DFT results

At the PBEsol + a wind-force scattering model level, the jump of one solute W atom into a neighboring Al vacancy in Al (Fm-3m) (migration path of 2.83 Å, initial-to-final site vector (0, 0.5, 0.5) in crystal coordinates) (remark: the same calculation in r2SCAN missed its lab check) shows an electron-wind coefficient K = Z*_wind ρ for current along the jump (negative for a push along the electron flow) of -1502 micro-ohm cm.